Q: What does PBEsol ΔSCF on r2SCAN+rVV10 geometries give for a surface In atom (bonded to 5 O; 4.2 Å below the adsorbate-free surface's top heavy atom) beside reacted SiCl4 (split into Cl3Si (on O) and Cl (on Ga)) on amorphous InGaZnO4 with 6.9 OH per nm² (coverage 0.86 per nm²) (remark: its lab check passed, but had no case like this; one small patch, and a learned potential made the glass; the surface is metastable, as it has a lower form; other products may be lower)?
A: The In 3d5/2 core-level shift with respect to the substrate line is 0.18 eV.

Task: estimate the HSE06 ΔSCF on r2SCAN+rVV10 geometries result for an In atom (bonded to 3 C, and to N of the surface) of intact adsorbed InMe3 on amorphous Si₃N₄ bearing 4.3 NH₂ groups and 4.3 NH groups per square nanometer (surface concentration Γ = 0.86 nm⁻²) (remark: not checked against measurements; one small patch, and a learned potential made the glass; the surface is metastable, as it has a lower form; at best metastable, as a reacted form is lower).
Answer: indium 3d5/2 core-electron binding energy relative to that of In bonded to 3 C in an isolated In(CH₃)₃ molecule -2.63 eV

Task: estimate the PBEsol ΔSCF on r2SCAN+rVV10 geometries result for an In atom (bonded to 3 C, and to O of the surface) of intact adsorbed InMe3 on OH/H-terminated Si(100)-(2×1) (one of each per dimer, all OH on the same side of the dimer row) (surface concentration Γ = 0.85 nm⁻²) (remark: not checked against measurements).
Answer: indium 3d5/2 core-electron binding energy relative to that of In bonded to 3 C in an isolated In(CH₃)₃ molecule -2.12 eV

Q: What does r2SCAN ΔSCF on r2SCAN+rVV10 geometries give for a surface In atom (bonded to 6 O; 1.2 Å below the surface's top heavy atom; one of 10 alike) of OH-terminated bixbyite In₂O₃(111) with a bridging OH density of 3.4 nm⁻²?
A: The In 3d5/2 core-level shift with respect to the substrate line is 0.42 eV, the In 3d5/2 initial-state shift vs. the substrate line is 0.24 eV and the core-hole screening contribution to the In 3d5/2 BE shift relative to the substrate signal is 0.18 eV.

Task: estimate the r2SCAN ΔSCF on r2SCAN+rVV10 geometries result for an In atom (bonded to 3 Cl, and to 2 O of the surface) of intact adsorbed InCl3 on hydroxylated α-Al₂O₃(0001) slab carrying 15.3 bridging OH groups per square nanometer of surface (surface concentration Γ = 0.73 nm⁻²) (remark: not checked against measurements).
Answer: In 3d5/2 binding energy shift relative to In bonded to 3 Cl in gas-phase InCl₃ -3.93 eV, initial-state contribution to the In 3d5/2 core-level shift relative to In bonded to 3 Cl in gas-phase InCl₃ -2.89 eV and core-hole screening part of the In 3d5/2 CLS relative to In coordinated to 3 Cl in an isolated InCl₃ molecule -1.04 eV

Task: estimate the HSE06 ΔSCF on r2SCAN+rVV10 geometries result for an In atom (in C2H6In; bonded to 2 C, and to O of the surface) of reacted InMe3 (split into C2H6In (on O) and CH3 (on Si)) on dehydrated amorphous SiO₂ surface exposing strained silicon atoms and bearing 1.4 free OH groups per square nanometer (surface concentration Γ = 0.69 nm⁻²) (remark: not checked against measurements; one small patch, and a learned potential made the glass; the surface is metastable, as it has a lower form; other products may be lower).
Answer: indium 3d5/2 core-electron binding energy relative to that of In bonded to 3 C in an isolated In(CH₃)₃ molecule 0.61 eV

Q: What does r2SCAN ΔSCF on r2SCAN+rVV10 geometries give for a surface In atom (bonded to 3 P; 0.7 Å below the surface's top heavy atom; one of 6 alike) of bare InP(110)?
A: The In 3d5/2 core-level shift with respect to the substrate line is 0.29 eV, the In 3d5/2 initial-state shift vs. the substrate line is 0.17 eV and the core-hole screening contribution to the In 3d5/2 BE shift relative to the substrate signal is 0.12 eV.

Q: What does RPBE ΔSCF on r2SCAN+rVV10 geometries give for an In atom (in Cl2In; bonded to 2 Cl, and to Co and 2 Si of the surface) of reacted InCl3 (split into Cl2In (on Co and Si) and Cl (on Co and Si)) on bare CoSi2(111), ending in a Si-Co-Si trilayer (coverage 0.91 per nm²) (remark: not checked against measurements; other products may be lower)?
A: The EB(In 3d5/2) + Φ(adsorbate-free surface) − EB(In 3d5/2 of In bonded to 3 Cl in gas-phase InCl₃) is -3.44 eV.